DFT results

tetragonal Ta8W [I4/mmm] | r2SCAN+rVV10 | crystal density 17.09 g/cc | energy above the lowest-energy combination of other phases 9 meV/atom | crystal binding energy relative to isolated atoms 8.37 eV/atom | D(E_F) 1.08 per eV per atom
trigonal Mg5Ti2Nb2C3O6 [P-3m1] | r2SCAN | atomic volume 10 Å³ per atom